First-principles data

crystal & case & method & remark & monolayer thickness (from the uncoated surface's top atom to the molecules', not counting H) [Å] \\
\hline
adsorbate-free Mo(110) surface & ordered monolayer of the carboxylic acid C8H8O2 (R-COOH → RCOO* + ½ H2, R = benzyl), molecules packed at 4.77 per nm², 2 to a cell & rev-vdW-DF2 & this kind of calculation missed its lab check; a carboxylate has bent over, and binds through its carbon too & 7.2 \\
bare hexagonal La2O3(0001) & ordered monolayer of the alcohol C8H18O (R-OH → RO* + H*, R = octyl, H* on a surface anion), molecules packed at 4.99 per nm², 2 to a cell & rev-vdW-DF2 & this kind of calculation missed its lab check; includes a rearrangement of the surface & 8.8 \\